Simulation summary

[rev-vdW-DF2] stack of α-In2Se3-type Ga2Se3 (fourfold side up), α-In2Se3-type Ga2Se3 (fourfold side down) and α-In2Se3-type Ga2Se3 (fourfold side down) (bottom to top) in AcBbA BcCaB CaAbC stacking, sites lettered from the bottom, anions in capitals (remark: not checked against measurements): lattice constant a (taken from the isolated layer and kept fixed) = 3.808 Å
[r2SCAN+rVV10] 5-layer stack of WSe2 in AbA BcB CaC AcA BaB stacking, sites lettered from the bottom, anions in capitals: lattice constant a (taken from the isolated layer and kept fixed) = 3.303 Å
[optB86b-vdW] a 5-layer stack of BN in Ab Ca Bc Ab Ba stacking, sites lettered from the bottom, anions in capitals (remark: not checked against measurements): lattice constant a (taken from the isolated layer and kept fixed) = 2.510 Å, E_b per interface = 25.49 meV Å⁻², electrostatic potential difference (vacuum above minus vacuum below) = -435.1 mV, out-of-plane polarization P_2D (positive upward) = -3.852 pC/m
[rev-vdW-DF2] an antiparallel bilayer of ZrSe2 sliding from AbC AcB to AbC BaC stacking, under a vertical pressure of 1 GPa, sites lettered from the bottom, anions in capitals (remark: not checked against measurements): lattice constant a (taken from the isolated layer and kept fixed) = 3.768 Å, change in the electrostatic potential step (top vacuum minus bottom vacuum) = -197.5 mV, magnitude of ΔP_2D/2 on switching (out-of-plane dipole per unit area) = 0.874 pC/m, monolayer C11^2D = 67.3 N/m, monolayer C12^2D = 12.7 N/m
[r2SCAN+rVV10] a 5-layer stack of WS2 in AbA BaB CbC BaB AbA stacking, sites lettered from the bottom, anions in capitals: lattice constant a (taken from the isolated layer and kept fixed) = 3.173 Å
[r2SCAN+rVV10] R-type MoS2 homobilayer switching from AbA BcB to AbA CaC stacking by interlayer sliding, under a vertical pressure of 0.5 GPa, sites lettered from the bottom, anions in capitals (remark: not checked against measurements): lattice constant a (taken from the isolated layer and kept fixed) = 3.171 Å, change in the electrostatic potential step (top vacuum minus bottom vacuum) = 124.3 mV, magnitude of ΔP_2D/2 on switching (out-of-plane dipole per unit area) = 0.550 pC/m, sliding energy barrier = 17.31 meV per unit cell, interlayer sliding barrier per unit area = 1.988 meV Å⁻², ideal interlayer shear strength = 546 MPa
[rev-vdW-DF2] a 3-layer stack of GaS in AbbA CaaC AccA stacking, sites lettered from the bottom, anions in capitals (remark: not checked against measurements): lattice constant a (taken from the isolated layer and kept fixed) = 3.600 Å, E_b per interface = 15.81 meV Å⁻², electrostatic potential difference (vacuum above minus vacuum below) = 16.4 mV, out-of-plane polarization P_2D (positive upward) = 0.145 pC/m
[DFT-LDA] 2 QL α-In2Se3 film (octahedral sides in, tetrahedral sides out) sheared from AbBcA BaCcB to AbBcA CbAaC stacking order, at +1% biaxial strain, sites lettered from the bottom, anions in capitals (remark: not checked against measurements): fixed lattice constant (a = (1 + ε)a_monolayer at the applied strain ε) = 4.021 Å, change in the electrostatic potential step (top vacuum minus bottom vacuum) = -85.5 mV, magnitude of ΔP_2D/2 on switching (out-of-plane dipole per unit area) = 0.379 pC/m, ideal interlayer shear strength = 415 MPa, monolayer C11^2D = 67.5 N/m, monolayer C12^2D = 26.7 N/m
[optB86b-vdW] AbA BcB AbA BcB AbA BcB polytype of 6-layer MoSe2, sites lettered from the bottom, anions in capitals (remark: not checked against measurements): lattice constant a (taken from the isolated layer and kept fixed) = 3.291 Å, E_b per interface = 24.97 meV Å⁻², electrostatic potential difference (vacuum above minus vacuum below) = -52.5 mV, out-of-plane polarization P_2D (positive upward) = -0.465 pC/m
[DFT-LDA] a stack of WS2, MoS2 and WS2 (bottom to top) in AbA BcB AbA stacking, sites lettered from the bottom, anions in capitals, strained to a common lattice (remark: not checked against measurements): lattice parameter = 3.127 Å, electrostatic potential difference (vacuum above minus vacuum below) = 0.0 mV, out-of-plane polarization P_2D (positive upward) = 0.000 pC/m
[optB86b-vdW] a 3-layer stack of InSe in AbbA CaaC AbbA stacking, sites lettered from the bottom, anions in capitals (remark: not checked against measurements): lattice constant a (taken from the isolated layer and kept fixed) = 4.022 Å, E_b per interface = 18.83 meV Å⁻², electrostatic potential difference (vacuum above minus vacuum below) = 0.0 mV, out-of-plane polarization P_2D (positive upward) = 0.000 pC/m
[rev-vdW-DF2] WSe2/MoSe2/MoSe2 heterotrilayer (top to bottom) with stacking order AbA CaC AbA, sites lettered from the bottom, anions in capitals, strained to a common lattice (remark: not checked against measurements): lattice parameter = 3.296 Å, E_b per interface = 22.51 meV Å⁻², electrostatic potential difference (vacuum above minus vacuum below) = 42.1 mV, out-of-plane polarization P_2D (positive upward) = 0.373 pC/m